Compound; Space group; Method; Compression modulus [GPa]
Sr2UMgO6; Fm-3m; PBEsol; 120
NbB4; Immm, #71; PET-OMat-S (machine-learned potential); 229
MgHg4SeTe4; Imm2, #44; PET-OMAD-S (machine-learned potential); 41
Ta7Co; Im-3m, #229; HSE06; 205
ZrFe5B2; Immm; PET-OMat-S (machine-learned potential); 169
Rb2LaYTe4; P2/m; PBEsol; 28
FeMnNi3; Cmcm; PET-OMat-S (machine-learned potential); 152
La3CuZrS7; P63, #173; PET-OMat-S (machine-learned potential); 52
Cd3Be2Se5; Imm2, #44; SevenNet-0+D3(BJ) (machine-learned potential); 53
ZrAu8; I4/mmm, #139; MACE-MPA-0 (machine-learned potential); 130
LiLaSe2; R-3m, #166; MACE-MPA-0+D3(BJ) (machine-learned potential); 42
MnFePd3Ni3; C2/m, #12; SevenNet-0 (machine-learned potential); 122